formula	space group	functional	me* at 16° from a [m0]	me* at 9° from [1−11] [m0]	me* at 9° from [1−1−1] [m0]
C7H9FN2O2	P-1, #2	r2SCAN+rVV10	1.4	3.4	14